compound & system & method & remark & result \\
\hline
α2-Ti$_{3}$Al(0001) on a matlockite-type PbBrF(001) substrate & - & r2SCAN+rVV10 & - & minimum interfacial distance 2.58 Å; interface dipole Δ -0.63 eV \\
α-FeSi$_{2}$/Si(100) Schottky contact, with segregated F & - & r2SCAN with HSE06 band edges & this method failed its lab check & n-type Schottky barrier 0.78 eV; p-type Schottky barrier 0.34 eV \\
Zr/InGaAs$_{2}$(001) Schottky contact & - & r2SCAN with HSE06 band edges & this method failed a lab check: a barrier's change between two contacts on one III–V crystal; this method failed a lab check: a barrier's change between two nitrides or other such compounds on Si or Ge & n-type Schottky barrier -0.16 eV; p-type Schottky barrier 0.67 eV \\
tetragonal PbTiO$_{3}$(100) on a cubic GaP(110) substrate & - & r2SCAN+rVV10 & - & work of separation W$_{sep}$ 0.72 J/m^2; minimum interfacial distance 1.95 Å; interface dipole Δ -0.30 eV \\
AgMg(110) on NaF(001) (rock salt structure) & - & r2SCAN+rVV10 & - & equilibrium interfacial distance d$_{0}$ 2.49 Å \\
hexagonal SrP(10$\bar{1}$0) on an α-Ge$_{3}$N$_{4}$(10$\bar{1}$0) substrate & - & r2SCAN+rVV10 & - & work of separation W$_{sep}$ 2.70 J/m^2; minimum interfacial distance 2.25 Å; interface dipole Δ -0.87 eV \\
cubic IrP$_{3}$(100) on a tetragonal BaCu$_{2}$O$_{2}$(001) substrate & - & r2SCAN+rVV10 & - & work of separation W$_{sep}$ 1.62 J/m^2; minimum interfacial distance 1.59 Å; interface dipole Δ 3.21 eV \\
cubic CaF$_{2}$(110)/tetragonal PrOI(001) & - & r2SCAN+rVV10 with HSE06 band edges & 4f levels left out & hole barrier from CaF$_{2}$ into PrOI -2.23 eV; electron barrier from PrOI into CaF$_{2}$ 2.94 eV \\
orthorhombic Sr$_{2}$In$_{2}$O$_{5}$(100)/cubic GaSb(100) & - & r2SCAN+rVV10 with HSE06 band edges & - & hole barrier from Sr$_{2}$In$_{2}$O$_{5}$ into GaSb -1.30 eV; electron barrier from GaSb into Sr$_{2}$In$_{2}$O$_{5}$ 0.39 eV \\
tetragonal CuGaTe$_{2}$(110)/cubic AlSb(110) & - & r2SCAN+rVV10 with HSE06 band edges & - & hole barrier from CuGaTe$_{2}$ into AlSb 0.08 eV \\
cubic ZrIr$_{3}$(110) on a tetragonal Ta$_{3}$B$_{2}$(110) substrate & - & r2SCAN+rVV10 & - & work of separation W$_{sep}$ 5.72 J/m^2; minimum interfacial distance 2.46 Å; work function of ZrIr$_{3}$ minus that of Ta$_{3}$B$_{2}$ -0.15 eV \\
K0.5Ag0.5Ta0.75Nb0.25O3/LaScO3 on GdScO3(001) & - & a dielectric-dependent hybrid + SOC & - & hole barrier from K$_{0.5}$Ag$_{0.5}$Ta$_{0.75}$Nb$_{0.25}$O$_{3}$ into LaScO$_{3}$ 0.264 eV; calculated energy gap of K$_{0.5}$Ag$_{0.5}$Ta$_{0.75}$Nb$_{0.25}$O$_{3}$ 3.219 eV; calculated energy gap of LaScO$_{3}$ 6.209 eV \\
R-3m Sb(0001) on R-3m Ba3Nb2O8(0001) & - & r2SCAN+rVV10 & this method failed a lab check: work of separation & work of separation W$_{sep}$ 0.23 J/m^2 \\
WB$_{2}$/4H-SiC(000$\bar{1}$) Schottky contact & - & r2SCAN meta-GGA & - & interface energy per unit area 1.20 J/m^2 \\
fcc Pd(110) contact on orthorhombic YF$_{3}$(010) & - & r2SCAN+rVV10 with HSE06 band edges & this method failed a lab check: a barrier's change between two metals on one substrate & n-type Schottky barrier 4.06 eV; p-type Schottky barrier 6.26 eV \\
cubic Cs$_{2}$TeCl$_{6}$(111) on a hexagonal CaAgP(10$\bar{1}$0) substrate & - & r2SCAN+rVV10 & - & work of separation W$_{sep}$ 0.94 J/m^2; minimum interfacial distance 2.69 Å; interface dipole Δ 0.50 eV \\
tin substituted for aluminum or gallium at the interface between AlN and the GaN(0001) substrate & impurity sheet density 0.71×10¹⁴ cm⁻² & r2SCAN meta-GGA & - & ΔE$_{seg}$ (GaN bulk → interface) 0.27 eV; ΔE$_{seg}$ (AlN bulk → interface) -0.11 eV \\
GaAs0.125P0.5Sb0.375/AlAs0.8125P0.0625Sb0.125 on GaAs(001) & - & HSE06 + SOC & - & electron barrier from GaAs$_{0.125}$P$_{0.5}$Sb$_{0.375}$ into AlAs$_{0.8125}$P$_{0.0625}$Sb$_{0.125}$ -0.317 eV; hole barrier from GaAs$_{0.125}$P$_{0.5}$Sb$_{0.375}$ into AlAs$_{0.8125}$P$_{0.0625}$Sb$_{0.125}$ 0.602 eV; calculated energy gap of GaAs$_{0.125}$P$_{0.5}$Sb$_{0.375}$ 1.344 eV; calculated energy gap of AlAs$_{0.8125}$P$_{0.0625}$Sb$_{0.125}$ 1.629 eV \\
fcc Ni(110) contact on orthorhombic Si$_{2}$CN$_{4}$(100) & - & r2SCAN+rVV10 with HSE06 band edges & this method failed a lab check: a barrier's change between two metals on one substrate & n-type Schottky barrier 3.50 eV; p-type Schottky barrier 2.27 eV \\
interface between Ag(111) and Sr-terminated SrHfO$_{3}$(010) & - & r2SCAN+rVV10 with HSE06 band edges & - & n-type Schottky barrier 3.13 eV \\
Y$_{0.8}$Ba$_{0.2}$O$_{1.4}$/4H-SiC stack & - & r2SCAN with hybrid band edges & a learned potential made the glass & valence-edge offset (barrier for holes from 4H-SiC into Y$_{0.8}$Ba$_{0.2}$O$_{1.4}$) 2.327 eV \\
Al$_{2}$Si$_{2}$O$_{7}$/4H-SiC stack & - & r2SCAN with hybrid band edges & a learned potential made the glass & valence-edge offset (barrier for holes from 4H-SiC into Al$_{2}$Si$_{2}$O$_{7}$) 3.545 eV \\
P6/mmm LaGa2(10-11) on P63/mmc BaAgP(10-12) & - & r2SCAN+rVV10 & this method failed a lab check: work of separation & work of separation W$_{sep}$ 1.78 J/m^2 \\
trigonal Ca(OH)$_{2}$(0001) on a hexagonal Ru(0001) substrate & - & r2SCAN+rVV10 & an idealized interface; this method failed its lab check & relaxed-ion inverse interface capacitance -11.3 m²/F; static EOT adder with relaxed ions -3.9 Å \\
tetragonal PbTiO$_{3}$(100)/cubic TbNiSb(100) & - & r2SCAN+rVV10 with HSE06 band edges & 4f levels left out & hole barrier from PbTiO$_{3}$ into TbNiSb -2.53 eV; electron barrier from TbNiSb into PbTiO$_{3}$ -0.12 eV \\
crystalline HfC on amorphous HfO2 with 2 O/nm² between them & - & r2SCAN meta-GGA & a learned potential made the glass & Φ$_{m}$,vac (separated metal slab) 5.244 eV; unrelaxed work of separation 3.141 J/m^2 \\
interface between NiAl(110) and Y-terminated YB$_{2}$(0001) & - & r2SCAN+rVV10 & - & work of separation W$_{sep}$ 2.89 J/m^2; work of adhesion (capped at twice the metal surface energy) 2.89 J/m^2; equilibrium contact angle 63 deg; equilibrium interfacial distance d$_{0}$ 2.63 Å \\
orthorhombic PdGe(101) contact on cubic AlSb(100) & - & r2SCAN+rVV10 with HSE06 band edges & this method failed a lab check: a barrier's change between two metals on one substrate & n-type Schottky barrier 1.18 eV; p-type Schottky barrier 0.37 eV \\
bilayer LaAgP2Se6 & - & r2SCAN+rVV10 & - & normal traction–separation stiffness 43.3 GPa/nm; interfacial shear stiffness 19.2 GPa/nm; vertical distance between the layers' facing surface atoms 3.101 Å \\
tetragonal TiAlN$_{2}$(001) [rock salt (100)] on a WC-type ZrTe(10$\bar{1}$0) substrate & - & r2SCAN+rVV10 & - & work of separation W$_{sep}$ 1.11 J/m^2; minimum interfacial distance 2.94 Å; work function of TiAlN$_{2}$ minus that of ZrTe -2.74 eV \\
junction between Al$_{0.875}$Ga$_{0.125}$As$_{0.6875}$P$_{0.3125}$ and GaAs grown on GaAs(001) & - & HSE06 + SOC & - & electron barrier from Al$_{0.875}$Ga$_{0.125}$As$_{0.6875}$P$_{0.3125}$ into GaAs -0.002 eV; hole barrier from Al$_{0.875}$Ga$_{0.125}$As$_{0.6875}$P$_{0.3125}$ into GaAs -0.616 eV; calculated energy gap of Al$_{0.875}$Ga$_{0.125}$As$_{0.6875}$P$_{0.3125}$ 1.922 eV; calculated energy gap of GaAs 1.304 eV \\
hexagonal Ta$_{3}$AlC$_{2}$(0001) on a X$_{1}$-La$_{2}$SiO$_{5}$(010) substrate & - & r2SCAN+rVV10 & this method failed a lab check: work of separation & work of separation W$_{sep}$ 1.30 J/m^2 \\